Computed values

compound  system  functional  remark  result
AlI3* → AlI2* + I* on Al/Ni-terminated NiAl(110) with 1.2 iPr-dad per nm²  1.64 nm² cell, iPr-dad: 1,4-diisopropyl-1,4-diazabutadiene  harmonic transition-state theory on RPBE//rev-vdW-DF2  an adsorbed state may be short-lived; an earlier saddle may be higher; may be too fast, as any rise to the separated fragments isn't counted  log10 of the forward rate constant in s⁻¹ at 200 °C 10.4; log10 of the forward rate constant in s⁻¹ at 300 °C 10.7; log10 of the forward rate constant in s⁻¹ at 400 °C 10.9
Si3H8* → SiH3SiHSiH3* + H* on the Si-terminated CoSi2(111) surface with 1.3 iPr-amd/nm² preadsorbed  1.49 nm² cell, iPr-amd: N,N'-diisopropylacetamidinate  harmonic transition-state theory on RPBE//rev-vdW-DF2  the reactant is unbound in this method, so this means little  log10 of the forward rate constant in s⁻¹ at 200 °C -9.3; log10 of the forward rate constant in s⁻¹ at 300 °C -5.7; log10 of the forward rate constant in s⁻¹ at 400 °C -3.1
reaction Ru(dmbd)(CO)3* → Ru(CO)3* + dmbd* on Al-terminated RuAl(100) precovered with 4.3 C2H5 per nm²  1.61 nm² cell, dmbd: 2,3-dimethylbutadiene  harmonic transition-state theory on optB88-vdW//rev-vdW-DF2  the same calculation in rev-vdW-DF2 missed its lab check on clean surfaces' barriers; a lower path may have been missed; DFT didn't follow the whole path; may be too fast, as any rise to the separated fragments isn't counted  log10 of the forward rate constant in s⁻¹ at 200 °C -1.5; log10 of the forward rate constant in s⁻¹ at 300 °C 1.1; log10 of the forward rate constant in s⁻¹ at 400 °C 3.0; log10 of the probability of reaction per impinging gas molecule at 300 °C, provided the layer does not block it -10.3
reaction Ti(N(CH3)2)3* → Ti(N(CH3)2)2* + N(CH3)2* on Si/Ti-terminated C54-TiSi2(131) (axes a < b < c)  -  harmonic transition-state theory on rev-vdW-DF2  this method missed its lab check on barriers  log10 of the forward rate constant in s⁻¹ at 200 °C 0.9; log10 of the forward rate constant in s⁻¹ at 300 °C 3.0; log10 of the forward rate constant in s⁻¹ at 400 °C 4.4; log10(k_rev/s⁻¹) at 300 °C, per site at unit coverages -0.5
reaction Rh(C2H4)2(acac)* → Rh(CH3C(O)CHC(CH2)O)(C2H4)2* + H* on Rh(111) precovered with 5.1 C2H5 per nm²  1.57 nm² cell, acac: acetylacetonate  harmonic transition-state theory on optB88-vdW//rev-vdW-DF2  the same calculation in rev-vdW-DF2 missed its lab check on clean surfaces' barriers; the barrier may be too high, as the path starts above the reactants' lowest state; may be too fast, as any rise to the separated fragments isn't counted  log10 of the forward rate constant in s⁻¹ at 200 °C -3.1; log10 of the forward rate constant in s⁻¹ at 300 °C -0.5; log10 of the forward rate constant in s⁻¹ at 400 °C 1.3; log10 of the probability of reaction per impinging gas molecule at 300 °C, provided the layer does not block it -10.3
the reaction N(CH3)2* → CH3NCH2* + H* on Si-terminated Mo3Si(110) precovered with 8.9 C per nm²  1.35 nm² cell  harmonic transition-state theory on r2SCAN+rVV10//rev-vdW-DF2  the same calculation in rev-vdW-DF2 missed its lab check on clean surfaces' barriers; the surface itself rearranges; the barrier may be too high, as the path starts above the reactants' lowest state; the layer rearranges into a higher form than its reference, and a lower one may exist; may include a further rebuilding of the surface  log10 of the forward rate constant in s⁻¹ at 200 °C -1.3; log10 of the forward rate constant in s⁻¹ at 300 °C 1.1; log10 of the forward rate constant in s⁻¹ at 400 °C 2.8; log10(k_rev/s⁻¹) at 300 °C, per site at unit coverages 5.6
decomposition of surface-bound CH3OH to surface-bound CH3O and H on Ir(111) with 9.7 coadsorbed O atoms per nm²  cell cross-section 1.03 nm^2  harmonic transition-state theory on rev-vdW-DF2  this method missed its lab check on clean surfaces' barriers; the layer rearranges into a higher form than its reference, and a lower one may exist; the barrier may be too high, as the path starts above the reactants' lowest state; the search may have missed a lower arrangement of the layer  log10 of the forward rate constant in s⁻¹ at 200 °C -0.2; log10 of the forward rate constant in s⁻¹ at 300 °C 2.0; log10 of the forward rate constant in s⁻¹ at 400 °C 3.6; log10(k_rev/s⁻¹) at 300 °C, per site at unit coverages 9.9
reaction H2* → 2 H* on Ru(10-15) precovered with 1.2 cymene per nm²  1.69 nm² cell, cymene: p-cymene  harmonic transition-state theory on RPBE//rev-vdW-DF2  an adsorbed state may be short-lived; it may split as it lands  log10 of the forward rate constant in s⁻¹ at 200 °C 13.0; log10 of the forward rate constant in s⁻¹ at 300 °C 13.1; log10 of the forward rate constant in s⁻¹ at 400 °C 13.1